Calculated properties

1. clean Ru(0001) surface, RuO4 adsorbed on a full inhibitor layer of isopropanol (bound by iPrOH → C3H7O* + ½ H2; 3.8 per nm²), 1.57 nm² periodic slab model: r²SCAN+rVV10 (remark: the inhibitors move aside, over an unknown barrier) shortest distance from the molecule's O to the surface's Ru 1.93 Å, height of the precursor's Ru above the undisturbed layer's top heavy atom -1.2 Å, net Bader charge of the adsorbed molecule -1.71 e